* Sr<sub>3</sub>Al<sub>2</sub>P<sub>4</sub> (C2/c): DD-r²SCANH theoretical max. energy gap near E<sub>F</sub> 2.262 eV, theoretical electronic gap between occupied and empty levels 2.262 eV